Simulation summary

Calculations on LaPt₄Zn [Cmmm] with r²SCAN yield a Zn quadrupolar coupling magnitude of 20.3 MHz and a highest-frequency Zn NQR line of 5.47 MHz. With r²SCAN+U, we obtain for Li4MnNb2WO12 [P1] an electron effective mass for density of states calculations of 1.7 m_0, a CB effective density of states at 300 K of 5.4e+19 cm⁻³, a ΔE to next CB (same spin) of 0.03 eV, an effective mass of holes of 5.3 m_0, a valence band DOS mass of 5.8 m_0 and a VB effective density of states at 300 K of 3.5e+20 cm⁻³. With r²SCAN+U shifted to the HSE06 gap, we obtain for Na2NiGaO4 [P2/m] a refractive index (589 nm, nearly ⊥ ab plane) of 2.04, a refractive index at 589 nm for light polarized along b of 2.66 and a principal refractive index at 589 nm (4° from a) of 3.18. With r²SCAN, we obtain for SrRhIrP₂ [P3₂21] a shear modulus of 57.3 GPa, an E of 151 GPa, a lateral contraction ratio ν of 0.32, a crystallographic density D_x of 7.99 g/cc, a bulk modulus of elasticity of 136 GPa and a Ranganathan–Ostoja-Starzewski anisotropy index of 0.37. With r²SCAN, we obtain for Ca4O3F2 [C2/m] a linear pressure coefficient of E_g of 58.1 meV/GPa, a theoretical dE_g/d ln V of -4.88 eV, a theoretical logarithmic volume derivative of the minimum direct bandgap of -4.88 eV and a bulk modulus of elasticity of 84.0 GPa. With r²SCAN, we obtain for Sr₄Ir₃C₅ [C2/m] a density of states at the Fermi energy of 0.38 per eV per atom. With r²SCAN, we obtain for Ca2AgZn6 [Fm-3m] a plasma energy of 4.97 eV, a √⟨v_F²⟩ of 6.10 ×10⁵ m/s and a ρλ of 12.8 ×10⁻¹⁶ Ω m². Calculations on LuSn2 [Cmcm] with r²SCAN yield a width of the hyperbolic region of 0.00 eV and a mean ε2 over 800–2500 nm (interband only, no Drude term) of 41. Calculations on La₈SnBi₃Te₄ [R-3m] with r²SCAN+rVV10 yield an interband imaginary permittivity ε″ at 3 eV of 9.3 and an interband imaginary permittivity ε″ at 5 eV of 9.4. With r²SCAN, we obtain for GdCoC [P4₂/mmc] a Co quadrupolar coupling magnitude of 86.0 MHz, a highest-frequency Co NQR line of 18.4 MHz, an electric field gradient V_zz at C of -2.64 ×10²¹ V/m² and a C-site field-gradient asymmetry parameter of 0.06. Calculations on Rb₃Sc(AsO₄)₂ [P-3m1] with r²SCAN yield an effective mass of electrons of 0.67 m_0. With r²SCAN, we obtain for Ti5Co [P63/mmc] a site-averaged Co spin moment m_s in atom-centred spheres of 0.40 μB.